First-principles data

In experiments on TeZn (phase not stated), the ionisation energy is 5.76 eV (photothreshold). Within PBE0@PBE, the (10-10) facet of hexagonal TeZn (No. 186) (15.1 Å thick) is found to have an ionization energy of 6.1 eV.
An ultrathin sheet of HLiO (No. 129) (2L) was studied in DFT (LDA), where its ionization energy equals 5.1 eV.
A neutral native Cu interstitial in 2H-CuInO2 (32-atom simulation cell, with respect to the elemental phases) was studied in DFT-PBEsol, where its formation energy equals 2.0 eV.
The neutral vacancy (site 1 of 2) in ST12 Ge (24-atom simulation cell, with respect to the elemental phases) was studied in Tersoff (force field), where its formation energy equals 1.5 eV.